Simulation summary

[N12] Ga5Mg (C2/m): mean density of states in a window of roughly ±0.4 eV centred on E_F = 0.376 states/eV per atom
[r²SCAN] Cu2FeSnS4 (I-42m), (100) surface, 13.5 Å film (remark: not the ground state): net spin moment = 0.5 Bohr magnetons per atom
[r²SCAN] Ga2In3Sn2 (C2/m), (110) face, film thickness 9.1 Å: mean density of states in a window of roughly ±0.2 eV centred on E_F = 0.370 states/eV per atom
[HISS] CaSr8 (I4/mmm), (001) face, film thickness 11.8 Å: vacuum work function = 2.6 eV
[HSE06] SrCoO2Br (Cmcm), Te substituting for Br, 1 in 6: mean density of states in a window of roughly ±0.4 eV centred on E_F = 0.012 states/eV per atom, total spin magnetic moment of the cell = 11 Bohr magnetons, maximum spin magnetic moment on a single atom = 1.834 Bohr magnetons
[OFR2] Pd2Sn4Sb (R-3m), neutral Sn vacancy (4-fold site), 28-atom cell, from the pure elements (remark: doubtful: it includes the strain energy of another functional's geometry): defect formation energy = 0.9 eV
[MACE-MPA-0 (machine-learned potential)] ordered Hf0.5Ti0.5NiCuGa (P-4m2), neutral point defect v_Ti, 32-atom supercell, elemental reference states: defect formation energy = 0.1 eV
[r²SCAN] AgCuAl4 (P3m1), (11-20) surface, 4.2 Å film (remark: doubtful: the cells may differ in a second way, such as a distortion that only some of them made, so their differences needn't come from the stated change): average nearest-neighbor distance = 2.552 Å
[LDA] Y3Zn4Al7 (P-1), neutral Zn vacancy (9-fold site), 28-atom cell, from the pure elements (remark: doubtful: it includes the strain energy of another functional's geometry): defect formation energy = 1.4 eV
[r²SCAN] BaTaSe3 (P63/mmc): volume per atom = 27 Å³/atom
[r²SCAN] C4HgMnN4Se4 (P1), point defect P_Se, substituted fraction x = 1/8: maximum spin magnetic moment on a single atom = 4.117 Bohr magnetons
[BEEF-vdW] FeMoNiPt (I-4m2), (100) face, film thickness 3.6 Å: net spin moment = 0.7 Bohr magnetons per atom
[r²SCAN] O7Ti2V2 (C2/m): lattice parameter along the a axis = 6.216 Å, b-axis lattice constant = 8.448 Å, lattice parameter c = 5.092 Å
[HSE06] Ag8Ga (I4/mmm), (110) face, film thickness 12.1 Å (remark: doubtful: it includes the strain energy of another functional's geometry): surface formation energy = 0.9 J m-2
[r²SCAN] InMnV6 (Pm-3): lattice parameter along the a axis = 4.782 Å
[TPSS] indium sulphide (Cm), 2D form, N = 3 layers (remark: doubtful): valence band maximum below the vacuum level = 6.3 eV
[GAM] Sc4SiTe3 (I4/mmm), (100) face, film thickness 14.2 Å: mean density of states in a window of roughly ±0.2 eV centred on E_F = 0.594 states/eV per atom
[r²SCAN] ordered In0.125Ga0.875As0.125P0.875 (Pmm2), dopants close together (remark: doubtful: the cells may differ in a second way, such as a distortion that only some of them made, so their differences needn't come from the stated change): defect pairing energy (negative when pairing is favourable) = -0.002 eV
[r²SCAN] AlGa4NP4 (Cm): harmonic mean of the directional hole effective masses = 0.348 m0, ΔE_mix vs. Imm2 Ga5NP4 and Imm2 Al5NP4 = -12.41 meV/atom
[GGA-PBEsol] CuHgSI (Pna21), (010) surface, 4.2 Å film: computed energy gap = 1.4 eV
[AM05] AsCrRh (P-62m), (10-10) face, film thickness 11.1 Å (remark: not the ground state): vacuum work function = 4.1 eV
[r²SCANh] Br2Cl4Cs2Mo (I4/mmm): computed energy separation between the highest filled and lowest empty states = 1.111 eV, maximum spin magnetic moment on a single atom = 1.528 Bohr magnetons
[r²SCAN] CdInPSe (R3m), (11-20) face, film thickness 6.3 Å: surface formation energy = 0.6 J m-2
[GGA-PBEsol] ordered Ta0.5Nb0.5C (P2/m), neutral point defect v_Nb (site 2 of 2), 24-atom supercell, elemental reference states: defect formation energy = 4.9 eV